First-principles data

At the PBEsol on r²SCAN geometries level, a struck Ga lattice atom in GaN (gallium(III) nitride) (space group P63mc, No. 186) (wurtzite lattice, 4 N nearest neighbours, simulation cell of 192 atoms at 0 K, initial velocity at roughly 3° to [10-10] and 59° to the direction towards a bonded neighbour, along a line passing 0.6 Å from the N atom 3.7 Å in front, a single 51.4 eV recoil event) (remark: not checked against measurements) shows a trajectory maximum of E_pot − E_pot(perfect crystal) of 36.23 eV.

According to r²SCAN molecular dynamics, a recoiling Se atom in WSe2 (2H polytype, bonded to 3 W, 150-atom cell at 0 K, at r2SCAN+rVV10's lattice, kicked along [-0.11 -0.89 1 -0.55], 104° from pointing at a bonded neighbour, on a line that passes 1.2 Å from the Se atom 4.9 Å ahead, one trajectory after a recoil of 11.9 eV) (remark: may be off, as a trajectory didn't conserve energy well) has a ΔE_pot at 60.92 fs (relative to the pristine crystal) of 8.54 eV, a ΔE_pot at 95.43 fs (relative to the pristine crystal) of 9.84 eV, a ΔE_pot at 139.47 fs (relative to the pristine crystal) of 9.50 eV, a ΔE_pot at 206.97 fs (relative to the pristine crystal) of 9.18 eV, a ΔE_pot at 311.97 fs (relative to the pristine crystal) of 9.21 eV and a ΔE_pot at 461.97 fs (relative to the pristine crystal) of 8.95 eV.

According to HSE06 on r²SCAN geometries, a struck C lattice atom in SiC (carborundum) (space group P63mc, No. 186) (one simulation of a 27.1 eV primary knock-on atom with 4 bonds to Si on one of the crystallographically distinct 4H sites, supercell of 192 atoms at 0 K, launched in the [-1 0.52 0.48 0.73] direction, 45° from head-on to a bonded atom, along a line missing the silicon atom 4.3 Å ahead by 0.9 Å) (remark: not checked against measurements) has a trajectory maximum of E_pot − E_pot(perfect crystal) of 23.12 eV.

According to r²SCAN molecular dynamics, a recoiling P atom in GaP (space group F-43m) (bonded to 4 Ga, 144-atom cell at 0 K, kicked about 3° off [100], 52° from pointing at a bonded neighbour, on a line that passes 1.8 Å from the Ga atom 4.2 Å ahead, one trajectory after a recoil of 13.1 eV) has a ΔE_pot at 433.37 fs (relative to the pristine crystal) of 10.00 eV and a ΔE_pot at 652.5 fs (relative to the pristine crystal) of 9.32 eV.